RPBE//rev-vdW-DF2 gives CH3 adsorbed on Mo(110) precovered with 10.7 O per nm² (1.12 nm² cell) (remark: the same calculation in rev-vdW-DF2 missed its lab check on clean surfaces; the layer has a lower arrangement that the search missed) an adsorbate binding energy (negative = attractive) of -1.66 eV.
RPBE-D3//r2SCAN+rVV10 predicts that O₂ on C-type (bixbyite) In₂O₃(111) after fluorination to 10.1 F per square nanometre (adsorbed as the whole molecule, 0.56 per square nanometre) (remark: not checked against measurements; one of several forms of this termination) has an electronic adsorption energy ΔE_ads, exothermic negative of -0.09 eV.